First-principles data

crystal & space group & theory & volume [A^3/atom] \\
\hline
LaAl₃(BO₃)₄ & R32 & r2SCAN+U & 9 \\